First-principles data

Q: What does r²SCAN give for Y<sub>5</sub>ScMg<sub>4</sub>(101) [No. 123] (outermost layer 0.5 Mg (out of YMg), subsurface YMg<sub>0.5</sub> (out of YMg), YMg and YSc)?
A: The outward displacement of the outermost Mg atoms relative to the slab centre is 0.03 Å.